| formula | space group | case | method | remark | top optical phonon [cm-1] |
|---|---|---|---|---|---|
| monoclinic C6H7NO3 | No. 11 | under 3 GPa pressure | rVV10 | without LO-TO splitting | 3188 |
| cubic TiIrCoAl | No. 216 | - | GGA-PBEsol | without LO-TO splitting | 332 |
| cubic PaRu2In | No. 225 | +1.6% equibiaxial strain in (001) | GGA-PBEsol | without LO-TO splitting | 168 |
| orthorhombic Ag2SbScSe4 | No. 40 | - | MACE-MPA-0 (machine-learned potential) | doubtful: it relaxed to a cell whose proportions differ from the given one's by over 8%; without LO-TO splitting | 271 |